Q: What does HSE06 (VASP, on relaxed structures, repeats: 2x1x1, spin orbit: False) give for an atom of arsenic moving across linkage 32 (Si²⁺-O-Si⁴⁺, bond angle of 157 degrees) in model A of the interface between Si(110) and SiO2?
A: The migration barrier is 1.35 eV.

Task: estimate the HSE06 (VASP, on relaxed structures, arrangements: 3, force limit: 0.02, test path: True) result for Ge migration along the O–Si⁴⁺–O path in a-SiO2 (model A, around site 79, Si–O–Si angles 137° and 138°).
Answer: migration barrier 1.49 eV

Q: What does r2SCAN (CP2K, relaxed, cutoff ry: 1400, force limit: 0.02) give for K migration along Si³⁺-O-Si⁴⁺ at the Si(111)/SiO2 interface under -2.4% strain (model A, across site 8, Si-O-Si angle 133°)?
A: The migration barrier is 0.0900 eV.

Q: What does HSE06 (VASP, on a learned potential's structure, mesh: 2) give for As hopping along Si²⁺-NH(for O)-Si⁴⁺ at a rough Si(001)/SiO2 interface (across 6: Si-O-Si 132°)?
A: The migration barrier is 1.78 eV.

Task: estimate the r2SCAN (VASP, on a learned potential's structure) result for S migration along the Si³⁺–O–Si⁴⁺ bridge at the Si(110)/SiO2 interface (model B, across site 26, ∠Si–O–Si = 138°).
Answer: migration barrier 0.22 eV

Q: What does HSE06 give for O migration along Si⁴⁺–O–Si⁴⁺ in a-SiO2 (model A, across 1, ∠Si–O–Si = 119°)?
A: The migration barrier is 1.37 eV.

Task: estimate the HSE06 (CP2K, on a learned potential's structure, auxiliary basis: admm-tz2p) result for B migration along the Si¹⁺–Si³⁺–O path at the Si(001)/SiO2 interface in charge state +1 (model A, entry 6, Si–Si bond length 2.38 Å, Si–O–Si bond angle 134°).
Answer: migration barrier 1.27 eV

Task: estimate the HSE06 (CP2K, on relaxed structures, arrangements: 3, mesh: 1, test path: True) result for F migration along O-Si⁴⁺-O in a-SiO2 (charge state -1, model E, site 31, Si-O-Si angles 120° and 120°).
Answer: migration barrier 1.92 eV

Task: estimate the r2SCAN (VASP, on a learned potential's structure) result for P hopping along Si⁰-Si²⁺-O at a Si(110)/SiO2 interface, model E (entry 30: Si-Si 2.35 Å, Si-O-Si 138°) at +2.0% strain.
Answer: migration barrier 1.38 eV